Simulation summary

Crystal  Space group  Functional  Remark  Result
MnMoN2  Pbcm, No. 57  r2SCAN  -  largest atomic magnetic moment 3.82 Bohr magnetons; magnetisation μ_0M 0.00 T; energy of the lowest non-ferromagnetic order relative to the ferromagnetic state -305 meV per magnetic atom
NaBa2(O2)3  P42/mnm  r2SCAN  the magnetic order is undecided  largest atomic magnetic moment 0.29 Bohr magnetons; magnetisation μ_0M 0.08 T; abs((N_↑ − N_↓)/(N_↑ + N_↓)) at E_F 91 %; energy of the lowest non-ferromagnetic order relative to the ferromagnetic state 0.0 meV per magnetic atom
CuIn2Al2F15  P21/c, No. 14  r²SCAN+rVV10  -  largest atomic magnetic moment 1.17 Bohr magnetons; magnetisation μ_0M 0.00 T; energy of the lowest non-ferromagnetic order relative to the ferromagnetic state -127 meV per magnetic atom
nickel metavanadate (NiV2O6)  C2/c, No. 15  r²SCAN+U+rVV10  -  largest atomic magnetic moment 1.69 Bohr magnetons; magnetisation μ_0M 0.00 T; energy of the lowest non-ferromagnetic order relative to the ferromagnetic state -2 meV per magnetic atom
Mn3Co4Ge6  Cmm2, No. 35  r2SCAN  -  largest atomic magnetic moment 4.00 Bohr magnetons; magnetisation μ_0M 0.70 T; abs((N_↑ − N_↓)/(N_↑ + N_↓)) at E_F 16 %; energy of the lowest non-ferromagnetic order relative to the ferromagnetic state 8 meV per magnetic atom
Mg3RhW4O16  P-1, No. 2  r²SCAN+U  -  largest atomic magnetic moment 0.53 Bohr magnetons; magnetisation μ_0M 0.00 T; energy of the lowest non-ferromagnetic order relative to the ferromagnetic state -9 meV per magnetic atom
Lu2Co(SeO4)2(TeO3)2  P-1, No. 2  r²SCAN+U  the magnetic order is undecided  largest atomic magnetic moment 2.62 Bohr magnetons; magnetisation μ_0M 0.11 T; energy of the lowest non-ferromagnetic order relative to the ferromagnetic state -1 meV per magnetic atom
Zr2MnFeSi2  Pmc21, No. 26  r2SCAN  the magnetic order is undecided  largest atomic magnetic moment 3.02 Bohr magnetons; magnetisation μ_0M 0.00 T; abs((N_↑ − N_↓)/(N_↑ + N_↓)) at E_F 0.00 %; energy of the lowest non-ferromagnetic order relative to the ferromagnetic state -2 meV per magnetic atom
Mn3FeCo4  P4/mmm, No. 123  r2SCAN  -  largest atomic magnetic moment 3.13 Bohr magnetons; magnetisation μ_0M 2.17 T; abs((N_↑ − N_↓)/(N_↑ + N_↓)) at E_F 79 %; energy of the lowest non-ferromagnetic order relative to the ferromagnetic state 86 meV per magnetic atom
Ag4SiO5  I-4  r2SCAN  -  largest atomic magnetic moment 0.59 Bohr magnetons; magnetisation μ_0M 0.17 T; abs((N_↑ − N_↓)/(N_↑ + N_↓)) at E_F 100 %
Sr2CoCrO8  P-1  r2SCAN  -  largest atomic magnetic moment 0.47 Bohr magnetons; magnetisation μ_0M 0.07 T; energy of the lowest non-ferromagnetic order relative to the ferromagnetic state 99.6 meV per magnetic atom
Ga7GeTcSi7O28  P1, No. 1  r2SCAN  the magnetic order is undecided  largest atomic magnetic moment 2.18 Bohr magnetons; magnetisation μ_0M 0.09 T; energy of the lowest non-ferromagnetic order relative to the ferromagnetic state 0.0 meV per magnetic atom
La2Ir2O7  Cmc21, No. 36  r2SCAN  the magnetic order is undecided  largest atomic magnetic moment 0.43 Bohr magnetons; magnetisation μ_0M 0.12 T; abs((N_↑ − N_↓)/(N_↑ + N_↓)) at E_F 42 %; energy of the lowest non-ferromagnetic order relative to the ferromagnetic state 1 meV per magnetic atom
Er6MnAl5O18  P-1, No. 2  r2SCAN  4f moments left out; the magnetic order is undecided  largest atomic magnetic moment 3.23 Bohr magnetons; magnetisation μ_0M 0.15 T; energy of the lowest non-ferromagnetic order relative to the ferromagnetic state 0.0 meV per magnetic atom
Ti4Co7Ge4  P-43m, No. 215  r2SCAN  -  largest atomic magnetic moment 1.27 Bohr magnetons; magnetisation μ_0M 0.34 T; abs((N_↑ − N_↓)/(N_↑ + N_↓)) at E_F 43 %; energy of the lowest non-ferromagnetic order relative to the ferromagnetic state 19 meV per magnetic atom
V4S5  C2/m, No. 12  r2SCAN  -  largest atomic magnetic moment 2.15 Bohr magnetons; magnetisation μ_0M 0.00 T
Ag7NiAl7SiTe16  P2, No. 3  HSEsol  -  largest atomic magnetic moment 0.92 Bohr magnetons; magnetisation μ_0M 0.01 T
Ti11IrO24  C2, No. 5  r²SCAN+U  the magnetic order is undecided  largest atomic magnetic moment 0.44 Bohr magnetons; magnetisation μ_0M 0.03 T; energy of the lowest non-ferromagnetic order relative to the ferromagnetic state -0.4 meV per magnetic atom
Ba23Sr6NiO30  P1, No. 1  PBE0  the magnetic order is undecided  largest atomic magnetic moment 1.56 Bohr magnetons; magnetisation μ_0M 0.02 T
Cu2Mn3O8  C2/m  r²SCAN+U  the magnetic order is undecided  largest atomic magnetic moment 2.62 Bohr magnetons; magnetisation μ_0M 0.00 T
BaNiIr  Imma, No. 74  r2SCAN  -  largest atomic magnetic moment 0.33 Bohr magnetons; magnetisation μ_0M 0.06 T; abs((N_↑ − N_↓)/(N_↑ + N_↓)) at E_F 15 %; energy of the lowest non-ferromagnetic order relative to the ferromagnetic state 8 meV per magnetic atom
Hf3Rh2Pb2  I4/mmm  r2SCAN  the magnetic order is undecided  largest atomic magnetic moment 0.07 Bohr magnetons; magnetisation μ_0M 0.02 T; abs((N_↑ − N_↓)/(N_↑ + N_↓)) at E_F 19 %; energy of the lowest non-ferromagnetic order relative to the ferromagnetic state 1.5 meV per magnetic atom
Mn5O4  Cm, No. 8  r2SCAN  -  largest atomic magnetic moment 4.05 Bohr magnetons; magnetisation μ_0M 0.56 T; energy of the lowest non-ferromagnetic order relative to the ferromagnetic state -107 meV per magnetic atom
Ag2Cu2TeO6  C2/m, No. 12  r2SCAN  -  largest atomic magnetic moment 0.65 Bohr magnetons; magnetisation μ_0M 0.00 T; energy of the lowest non-ferromagnetic order relative to the ferromagnetic state -12 meV per magnetic atom